1. La2PtAu (P4/mmm): DFT-HSE06 lowest optical-branch frequency at the BZ center (negative for an imaginary mode) 47.92 1/cm
2. SnGe3S2Se2 (R3m), -0.5% biaxial strain in the (0001) plane: PET-OMat-S (machine-learned potential) lowest optical-branch frequency at the BZ center (negative for an imaginary mode) 41.12 1/cm
3. CoTa₂W (Fm3̄m, no. 225): SevenNet-0 (machine-learned potential) lowest optical-branch frequency at the BZ center (negative for an imaginary mode) 17.87 1/cm
4. SrPd2In5 (Immm): MACE-MPA-0 (machine-learned potential) lowest optical-branch frequency at the BZ center (negative for an imaginary mode) 45.84 1/cm
5. BaGa₃La₂ (P4/mmm, no. 123): DFT-PBEsol lowest optical-branch frequency at the BZ center (negative for an imaginary mode) 54.00 1/cm
6. AuRu (P4/nmm, no. 129): PET-OMat-S (machine-learned potential) lowest optical-branch frequency at the BZ center (negative for an imaginary mode) 58.90 1/cm
7. O₈Sc₃Y (Cm, no. 8), +1.6% biaxial strain in the (010) plane: DFT-PBEsol lowest optical-branch frequency at the BZ center (negative for an imaginary mode) 142.7 1/cm, average ε∞ 4.742, directionally averaged long-wavelength refractive index 2.178
8. C₃HfMoTa (Imm2, no. 44): PET-OMAD-S (machine-learned potential) lowest optical-branch frequency at the BZ center (negative for an imaginary mode) 74.58 1/cm